First-principles data

formula, system, theory, remark, energy difference between heaped or upright and flat-lying structures (former minus latter) [eV]
6-atom Pd cluster on TiN(111) terminated by a complete O layer at the positions of the next N layer, no chemical reaction with the support, RPBE, the same calculation in r2SCAN+rVV10 missed its lab check; the program warned about an electronic state; an idealized termination, -1.91